First-principles data

r²SCAN predicts that BiTb$_{2}$O$_{2}$(103) surface (I4/mmm) (O-terminated, with Tb$_{2}$Bi beneath) has a vertical relaxation of surface oxygen (negative towards the centre of the slab) of 0.02 Å.
r2SCAN+rVV10 predicts that ordered Mg$_{0.25}$Cd$_{0.75}$Te(102) surface (I-42m) (MgCd$_{3}$Te$_{4}$-terminated, with MgCd$_{3}$Te$_{4}$ beneath) has a vertical relaxation of surface tellurium (negative towards the centre of the slab) of 0.23 Å, a vertical relaxation of surface cadmium (negative towards the centre of the slab) of -0.59 Å and a vertical relaxation of surface magnesium (negative towards the centre of the slab) of -0.55 Å.
r²SCAN predicts that calcite calcium carbonate(10-11) surface (R-3c) (terminated by half a plane of CaO$_{2}$, with CO beneath) has a vertical relaxation of surface calcium (negative towards the centre of the slab) of -0.42 Å.
r²SCAN predicts that Ti$_{5}$NaSe$_{8}$(100) surface (C2/m) (Se-terminated, with Ti beneath) has a vertical relaxation of surface selenium (negative towards the centre of the slab) of 0.09 Å.
r²SCAN predicts that Cu$_{2}$HfP$_{2}$(10-11) surface (P-3m1) (Cu-terminated, with P beneath) has a vertical relaxation of surface copper (negative towards the centre of the slab) of -0.56 Å.
r2SCAN+rVV10 predicts that the (110) surface of Cd7ZnTe8 (F-43m) (ending in Te over half a plane of Cd4Te2 and Cd3ZnTe4) has a vertical relaxation of surface tellurium (negative towards the centre of the slab) of -0.01 Å.
r²SCAN predicts that Lu$_{2}$Sr$_{3}$O$_{6}$(103) surface (I4/mmm) (Sr-terminated, with 2 O beneath) has a vertical relaxation of surface strontium (negative towards the centre of the slab) of -0.29 Å.
r2SCAN+rVV10 predicts that the (10-2) surface of K2NdP2S7 (P21/c) (ending in K over S) has a vertical relaxation of surface potassium (negative towards the centre of the slab) of -0.55 Å.